First-principles data

formula, space group, case, functional, computed bandgap energy [eV]
rhombohedral Y4PdAg2Ga, R-3m, "(10-10) slab, 5.8 Å thick film", hybrid DFT (HSE06), 0.00
cubic Sc3AlN4, P-43m, -, DFT-LDA, 2.50
rhombohedral In5N3As2, R-3m, "(11-20) slab, 3.5 Å thick film", DFT (PBEsol), 0.28
trigonal MgInVCl6, P312, "(11-20) slab, 6.3 Å thick film", DFT (r2SCAN), 1.25